DFT results

Q: What does AM05+SOC give for RaCd2Sb2 (space group P-3m1) (on the lattice of RaCd2As2) (remark: doubtful: the gap is so narrow that the bands may be crossed or inverted)?
A: The calculated direct gap Eg,dir is 0.178 eV.

Q: What does TASK give for zinc-blende SiGe (space group F-43m, #216) (under uniaxial strain of +1.5% in the [110] direction)?
A: The calculated direct gap Eg,dir is 2.489 eV.

Task: estimate the B1WC result for AgTl2AsS2 (space group I-4m2, #119) (P = 1 GPa) (remark: doubtful: the k-mesh, or the interpolation on it, may be too coarse).
Answer: calculated direct gap Eg,dir 0.275 eV

Task: estimate the revPBE0 result for Ga6BAs7 (space group R3m, #160) (same cell size and shape as Al6BAs7).
Answer: calculated direct gap Eg,dir 1.244 eV

Task: estimate the LDA result for YSF (space group Pnma, #62) (biaxial ε∥ = -1%, (001) plane).
Answer: calculated direct gap Eg,dir 3.215 eV

Task: estimate the HSE06 result for K2HfWO6 (space group Fm-3m).
Answer: calculated direct gap Eg,dir 3.461 eV, G_Hill 121.5 GPa, Young's modulus E in the Hill approximation 300.7 GPa, Poisson's ratio (Voigt–Reuss–Hill average) 0.237, longitudinal sound velocity vl (polycrystalline) 7.146 km s⁻¹ and transverse wave speed cT in a polycrystalline solid 4.194 km s⁻¹

Q: What does evGW@r2SCAN give for Ga2AlBAs4 (space group P-42m, #111)?
A: The calculated direct gap Eg,dir is 1.741 eV.

Task: estimate the r2SCAN result for the gallium aluminum antimonide GaAl2Sb3 (space group I-4m2, #119) (P = 1 GPa).
Answer: calculated direct gap Eg,dir 1.089 eV

Q: What does HSE06 give for the radium magnesium calcium selenide Ra2MgCaSe4 (space group P2/m, #10) (same cell size and shape as Ba2MgCaSe4)?
A: The calculated direct gap Eg,dir is 2.606 eV.

Q: What does DD-RSH-CAM give for 3R-MoS2 (P = 4 GPa)?
A: The calculated direct gap Eg,dir is 2.247 eV.

Task: estimate the HSE06+D3(BJ) result for CuAgAl2C2O2Cl8 (space group P1, #1) (under uniaxial strain of +0.75% in the [010] direction).
Answer: calculated direct gap Eg,dir 5.467 eV

Task: estimate the HSE06 result for the calcium mercury zinc selenide CaHg2Zn2Se5 (space group I-4m2, #119).
Answer: calculated direct gap Eg,dir 1.448 eV